Formula; Space group; Case; Theory; Remark; Vacuum work function [eV]
tetragonal hafnium telluride Hf5Te4; I4/m, no. 87; (101) facet, t_film = 10.5 Å; HSEsol; -; 3.68
trigonal iridium nickel antimonide IrNi2Sb6; P-31m, no. 162; (11-20) facet, t_film = 6.6 Å; PBEsol; -; 4.45
hexagonal TiPdIn intermetallic; P63/mmc, no. 194; (10-10) facet, t_film = 12.0 Å; PBEsol; -; 4.85
monoclinic zirconium titanium nitride Zr2TiN2; C2/m, no. 12; (010) facet, t_film = 4.6 Å; r2SCAN+SOC; -; 3.13
Sr6Sb3O2; -; (101) thin film, slab thickness of about 15 Å, indexed in the ordered cell, O atoms nearest the surface replaced with S; HSEsol; -; 3.67
orthorhombic TaIr2 intermetallic; Cmmm, no. 65; (010) facet, t_film = 18.0 Å; SCAN+rVV10; -; 5.29
Nb2CuC MAX phase; -; (11-20) facet, t_film = 6.2 Å; r2SCAN; -; 3.28
cobalt sesquiselenide; -; (0001) thin film, thickness ≈ 10 Å; PBEsol+SOC; doubtful: the cells may differ in a second way, such as a distortion that only some of them made, so their differences needn't come from the stated change; 4.81
L12 YbIn3; -; (111) facet, t_film = 13.2 Å; HISS; -; 3.88
tetragonal Fe8Pt intermetallic; I4/mmm, no. 139; (100) facet, t_film = 4.3 Å; vdW-DF2; -; 4.39
tetragonal strontium platinum silicide Sr2Pt4Si3; I-4m2, no. 119; (100) facet, t_film = 6.2 Å; PBEsol; -; 3.85
tetragonal Ru2PtCuAl2 intermetallic; P4/mmm, no. 123; (110) facet, t_film = 4.3 Å; HSE06; -; 4.58
orthorhombic molybdenum borocarbide; Cmcm, no. 63; (100) facet, t_film = 7.7 Å; HSE06; -; 4.27
TiV2 intermetallic; -; (10-10) thin film, thickness ≈ 13 Å; r2SCAN; -; 4.01
tetragonal Ni6SiS2; I4mm, no. 107; (100) facet, t_film = 5.2 Å; PBEsol; -; 4.88
NiAl5; -; (110) film, about 8 Å thick; r2SCAN; -; 4.52
YPtP; P-6m2; (11-20) surface, 10.2 Å film; r2SCAN; -; 4.07
orthorhombic MgScPt intermetallic; Pnma, no. 62; (001) facet, t_film = 4.1 Å; r2SCAN+SOC; -; 2.87
hexagonal calcium carbide CaC12; P6/mmm, no. 191; free-standing 2D crystal, N = 2 layers; rev-vdW-DF2; -; 3.76
ScPt2In intermetallic; -; (110) thin film, ~9 Å thick, outermost In replaced by Mg; MS0; -; 4.06
tetragonal barium rhodium boride BaRh2B2; I4/mmm, no. 139; (101) facet, t_film = 7.3 Å; r2SCAN+SOC; -; 3.86
Sr2Pt3Zn6; -; (10-10) film, about 13 Å thick (on the ordered crystal's own axes), with Au for the outermost Pt; r2SCAN; -; 3.45
trigonal AuAg4In intermetallic; P3m1, no. 156; (11-20) facet, t_film = 5.9 Å; r2SCAN; -; 4.32
rhombohedral magnesium yttrium copper germanide Mg2YCu2Ge2; R-3m, no. 166; (11-20) facet, t_film = 10.5 Å; BEEF-vdW; -; 4.13